We ran r2SCAN on Hf9RbN10 [No. 164] and found that its bulk modulus B is 218 GPa. We ran r2SCAN on RbKNaGaCl6 [P21] and found that its net spin moment is 0.0 μ_B/atom.